{"formula": "reaction MoH2Cp2* → MoH2(cyclo[CCHCHCHCH])(Cp)* + H* on Mo(321)", "xc": "RPBE//rev-vdW-DF2", "remark": "this method puts whole depositions too far uphill", "energy of reaction with all species adsorbed separately [eV]": -0.88}